(001)-stacked superlattice of perovskite-structured SrTiO3 and SrHfO3, alternating 1 and 1 cation planes, zero stress / r2SCAN+rVV10 (remark: not checked against measurements) / formation energy relative to 0.5 perovskite SrTiO3 + 0.5 perovskite SrHfO3 58.3 meV per formula unit